Computed values

[hybrid DFT (HSE06)] CuFr2F6 [I4/mmm, no. 139]: theoretical Eg^dir = 2.03 eV, theoretical band gap with SOC = 2.04 eV
[DFT (r2SCAN)] Mg8NiIn5 [I-4]: Ni 3d partial density of states at the Fermi level per eV per Ni atom = 0.22, In 5s partial density of states at the Fermi level per eV per In atom = 0.085, In 5p partial density of states at the Fermi level per eV per In atom = 0.47